First-principles data

amorphous In-Ga oxide (In:Ga = 1:1), O atom (bonded to 2 In and 1 Ga; 2.53 Å from the defect) at interstitial H (charge +1; as a hydroxyl; nearest metals In at 2.5 Å, Ga at 2.7 Å, In at 2.7 Å, In at 2.8 Å and Ga at 2.9 Å) by HSE06 on r2SCAN geometries (remark: such values missed their lab check; a learned potential made the glass) => ¹⁷O QCC (C_Q) 5.78 MHz